Simulation summary

Cu3SbTe4 [P-43m]
functional: SevenNet-0 (machine-learned potential)
GH: 7.67 GPa
E_Hill: 21.74 GPa
elastic stiffness constant C11: 49.23 GPa
elastic stiffness constant C12: 41.23 GPa
elastic stiffness constant C44: 11.83 GPa
maximum zone-centre phonon frequency ω_max of the modelled cell: 167.3 cm⁻¹

PbSnSTe [P21/m, monoclinic]
functional: PBEsol
GH: 28.29 GPa
E_Hill: 71.20 GPa
Voigt-Reuss-Hill Poisson ratio ν_VRH: 0.258
polycrystalline longitudinal sound velocity: 3.486 km s⁻¹
transverse wave speed cT in a polycrystalline solid: 1.990 km s⁻¹
elastic Debye temperature θD: 216.3 K